* Mg2Cu5 (space group I4/mmm), +1.5% biaxial strain in the (001) plane: DFT (PBE) volume 14 Å³ per atom
* InGa2Al2Sb5 (space group R3m), biaxial ε_∥ = +1%, (0001) plane: DFT (PBE) energy relative to the unstrained cell 1.821 meV/atom, mean in-plane stress, positive in tension 0.947 GPa